First-principles data

When a (101)-oriented tetragonal Al5Ni4Ti surface (#123) (11.2 Å film) is calculated with HSE06 hybrid DFT, the density of states within about 0.2 eV of the Fermi energy is 0.408 states/eV per atom.
When a neutral rhodium vacancy (V_Rh) (14-fold site) in tetragonal Ga4Rh5Ta (#123) (40-atom cell) is calculated with GGA-PBEsol, the density of states within about 0.4 eV of the Fermi energy is 0.401 states/eV per atom.
When tetragonal F2RuY2 (#139) is calculated with GGA-PBEsol (remark: without LO-TO splitting), the top zone-centre optical mode is 410 1/cm.
In the lab, PdSi (Pnma) shows a formation enthalpy of -57.8 kJ/mol. We ran rev-vdW-DF2 on MnP-type palladium monosilicide (remark: doubtful: it includes the strain energy of another functional's geometry) and found that its E_f is -0.53 eV atom⁻¹.
We ran r2SCAN+SOC on a neutral copper-on-gold antisite defect (Cu_Au) in cubic AuCu4Zr (#216) (24-atom cell) and found that its density of states within about 0.4 eV of the Fermi energy is 0.432 states/eV per atom.
We ran r2SCAN meta-GGA on a tin-on-aluminum substitution (Sn_Al) in tetragonal Al4Ni3Pt (#139) (1 in 16) and found that its lattice parameter along the a axis is 4.142 Å, its c-axis lattice parameter is 11.84 Å, its average of the 14 shortest interatomic distances from the doping site is 2.771 Å and its ΔV_atom/V_atom is 1.934 %.
When a germanium-on-arsenic substitution (Ge_As) (site 1 of 2) in orthorhombic As3In4N (#38) (1 in 12) is calculated with GGA-PBEsol, the density of states within about 0.4 eV of the Fermi energy is 0.233 states/eV per atom.
When W substituting for Ta (site 2 of 2) in K2BaTa3O9 (P-3m1) (1 in 6) is calculated with DFT-LDA (remark: doubtful: it includes the strain energy of another functional's geometry), the energy of substitution is 2.61 eV.
When a (010)-oriented orthorhombic IrPTe surface (#29) (6.1 Å film) is calculated with HISS, the computed E_g^dir is 1.928 eV.
When Pb substituting for Sn in La2Pt3Al4Sn (P-4m2) (1 in 4) is calculated with r2SCAN meta-GGA, the density of states within about 0.4 eV of the Fermi energy is 0.551 states/eV per atom.
When tetragonal IrRh2Zn (#119) is calculated with PET-OMAD-S (machine-learned potential), the incompressibility is 239 GPa.
We ran r2SCAN+SOC on Nb substituting for Ta in TaNi6Ga (P4/mmm) (1 in 4) (remark: doubtful: it includes the strain energy of another functional's geometry) and found that its energy of substitution is 0.33 eV.
We ran r2SCAN+rVV10 on a neutral selenium vacancy (V_Se) in monoclinic Cl2Co3O10Se4 (#12) (38-atom cell) and found that its total magnetic moment per cell is 20 μ_B and its largest single-site spin moment (m_max) is 2.828 μ_B.
When a (11-20)-oriented hexagonal AlAuHf surface (#187) (11.0 Å film) is calculated with GGA-PBEsol, the surface energy per unit area is 1.91 J/m^2.
When a two-dimensional crystal of 12H polytype of cadmium iodide (#164) (3 layers) is calculated with r2SCAN+D3(BJ), the ionisation energy is 6.61 eV.
We ran r2SCAN meta-GGA on monoclinic F2O4SSeTl2 (#6) (remark: doubtful) and found that its directionally averaged hole effective mass (harmonic mean) is 2.237 mₑ.
When a (110)-oriented tetragonal HfSi2Zr surface (#123) (8.0 Å film) is calculated with r2SCAN meta-GGA, the surface energy per unit area is 1.14 J/m^2.
We ran r2SCAN meta-GGA on a manganese-on-chromium substitution (Mn_Cr) (site 2 of 2) in tetragonal Cr2O8SrY (#119) (1 in 6) and found that its lattice parameter along the a axis is 7.314 Å, its c-axis lattice parameter is 6.303 Å, its average of the 4 shortest interatomic distances from the doping site is 1.684 Å and its ΔV_atom/V_atom is 0.151 %.
When a (101)-oriented tetragonal Mo2NbW3 surface (#123) (12.0 Å film) is calculated with rev-vdW-DF2, the density of states within about 0.2 eV of the Fermi energy is 0.676 states/eV per atom.
We ran GGA-PBEsol on orthorhombic AsBaF (#63) (remark: without LO-TO splitting) and found that its top zone-centre optical mode is 244 1/cm.
We ran rVV10 on a sheet of Sn3ZnO4 (Amm2) (1 layer) and found that its E_f is -1.25 eV atom⁻¹.
In experiments on undoped CoGeTe (orthorhombic, Pbca), the band gap is 0.6 eV (approximate). We ran M06-SX on a neutral Te-on-Co antisite in CoGeTe (Pbca) (24-atom cell) (remark: doubtful: a missing or small moment may come from starting with too little spin, or none) and found that its computed largest spacing between adjacent energy levels near the Fermi level is 0.307 eV, its computed gap between the highest occupied and lowest unoccupied levels is 0.000 eV, its total magnetic moment per cell is 0.000 μ_B and its largest single-site spin moment (m_max) is 0.001 μ_B.
We ran r2SCAN+D3(BJ) on a neutral tellurium vacancy (V_Te) (site 1 of 4) in monoclinic Te8TiZr3 (#12) (24-atom cell) and found that its density of states within about 0.4 eV of the Fermi energy is 0.458 states/eV per atom.
We ran GGA-PBEsol on a (11-20)-oriented rhombohedral ClCsHRb surface (#160) (4.5 Å film) and found that its surface energy per unit area is 0.17 J/m^2.
When the (010) surface of RbSbS2 (P-1) (9.2 Å film) is calculated with vdW-DF-cx, the ionisation energy is 4.64 eV.
We ran CAM-B3LYP on monoclinic CoI4Rb2 (#11) and found that its computed largest spacing between adjacent energy levels near the Fermi level is 6.039 eV, its computed gap between the highest occupied and lowest unoccupied levels is 6.039 eV and its largest single-site spin moment (m_max) is 2.572 μ_B.
We ran HSE06 hybrid DFT on a sodium-on-calcium substitution (Na_Ca) in cubic Au4Ca3Y (#229) (1 in 12) and found that its energy of substitution is 0.98 eV.
When orthorhombic O8TaTiZr2 (#21) is calculated with GGA-PBEsol, the total magnetic moment per atom is 0.05 μB per atom.
We ran r2SCAN meta-GGA on ZrPt8 (I4/mmm) and found that its density of states within about 0.4 eV of the Fermi energy is 0.810 states/eV per atom.
When cubic N12P6SeZn4 (#217) is calculated with HSE06 hybrid DFT, the computed largest spacing between adjacent energy levels near the Fermi level is 5.808 eV and the computed gap between the highest occupied and lowest unoccupied levels is 5.808 eV.
When a zinc-on-platinum substitution (Zn_Pt) in 1T-platinum disulfide (#164) (1 in 9) is calculated with r2SCAN meta-GGA (remark: doubtful: the moment doesn't fit the electron count, so bands are partly filled on this k-mesh), the total magnetic moment per cell is 0.613 μ_B and the largest single-site spin moment (m_max) is 0.085 μ_B.
We ran SevenNet-0 (machine-learned potential) on monoclinic K4O4Th (#12) (remark: without LO-TO splitting) and found that its top zone-centre optical mode is 462 1/cm.